First-principles data

Formula; Space group; System; Method; Result
Li2Rh3Sn; #164; (11-20) face; r²SCAN+rVV10; workfunction 4.24 eV
GeSO4; #62; -; DFT-HSE06; V/N 15.1 A^3/atom